Calculated properties

compound, space group, method, computed minimum direct energy gap [eV]
KAlTe2, I4/mcm, r2SCAN+rVV10, 2.18